[PBEsol] VFeN2 in P-4m2, Mn substituting for V, 1 in 8 (remark: doubtful): M_tot per cell = 0.856 μB
[HSE06] α-Ge3N4, neutral N-site vacancy (site 2 of 4), 28-atom host supercell (remark: doubtful): M_tot per cell = 0.250 μB, largest local spin magnetic moment μ_spin = 0.013 μB
[PBEsol+U] pre-perovskite PbTiO3 in I4/m, V substituting for Ti, 25% V: M_tot per cell = 0.999 μB, largest local spin magnetic moment μ_spin = 1.029 μB
[PBEsol] I2Zn, substitutional S on the I site in a sheet, 1 out of 24: M_tot per cell = 1 μB, largest local spin magnetic moment μ_spin = 0.377 μB
[LDA] ordered In0.5Ga0.5S0.25Se0.75 in No. 156, substitutional Zn on the Ga site (site 2 of 2), 1 out of 8 (remark: doubtful: the moment doesn't fit the electron count, so bands are partly filled on this k-mesh): M_tot per cell = 0.513 μB, largest local spin magnetic moment μ_spin = 0.052 μB
[optB88-vdW] SnSi2Ge3 in Cm, V substituting for Sn, 1 in 5: M_tot per cell = 1 μB, largest local spin magnetic moment μ_spin = 1.327 μB
[PBEsol] InGaAl2O6 in R3, neutral Al vacancy (site 2 of 2), 40-atom cell: M_tot per cell = 3 μB, largest local spin magnetic moment μ_spin = 0.321 μB
[r2SCAN] ScAlN2 in Cm, neutral Sc vacancy (site 2 of 3), 36-atom cell: M_tot per cell = 1 μB, largest local spin magnetic moment μ_spin = 0.462 μB